First-principles data

Crystal	Case	Theory	Remark	Initial-state contribution to the Zn 1s binding energy shift from the average over Zn atoms in the defect-free film [eV]	ΔEB(Zn 1s, initial state) with respect to the same site in the defect-free cell [eV]
amorphous Ga-Zn-O with Ga:Zn = 1:2	Zn atom (bonded to 4 O; 2.44 Å from the defect) at an O vacancy holding one H (charge -1; as H on metal; the missing O was bonded to 1 Ga and 2 Zn; nearest metals Zn at 1.5 Å, Ga at 1.6 Å, Zn at 1.9 Å, Ga at 3.2 Å and Zn at 3.2 Å)	DFT (r2SCAN)	not checked against measurements; a learned potential made the glass; metals trap two of the electrons, and in HSE06 such forms are almost never as stable as charge +1; without the cell's charged background, about 0.2 eV higher per unit of positive charge; with the core hole its sign may differ	-0.05	-0.13